{"compound": "Ag1 Bi1 F4", "space_group": "P4/mmm", "method": "DFT (PBEsol)", "elastic constant C33 [GPa]": 104.0, "elastic constant C44 [GPa]": 15.22, "Poisson's ratio (Hill average)": 0.362, "longitudinal speed of sound in a polycrystal [km/s]": 3.943, "transverse speed of sound in a polycrystal [km/s]": 1.832, "elastic Debye temperature [K]": 249.0}